Computed values

Compound; Space group; System; Method; Remark; Result
KSnO(PO4); Pna21; interstitial H, in the growth that favours it most; r2SCAN with HSE06 band edges; -; formation energy with Fermi level in mid gap 0.21 eV
α-Al2O3; R-3c; C on Al's site next to Ge on Al's site; HSE06; "C_Al–Ge_Al(-6) has rearranged away from the named sites; some electrons of C_Al–Ge_Al(-6) may be the host's own; C_Al–Ge_Al(-6) may not be converged; shallow levels aren't counted"; lowest stable charge -6 e